Calculated properties

N on O's site in amorphous InGaZnO4 of low density (4.75 g/cm³), charge -1, as a nitride ion, with N bonded to Ga at 1.87 Å, Ga at 1.90 Å, Zn at 2.13 Å, In at 2.20 Å
functional: r²SCAN
remark: a learned potential made the glass
highest harmonic LVM wavenumber of the defect in a rigid host: 730 1/cm
Bader charge q_Bader of that N: -1.60 e

dication [Cu(H₂O)₆]²⁺ in water, octahedral coordination, spin doublet
functional: B3LYP-D4/C-PCM with no outer waters
shortest Cu–O_w bond distance: 2.022 Å
longest Cu–O(aqua) distance: 2.309 Å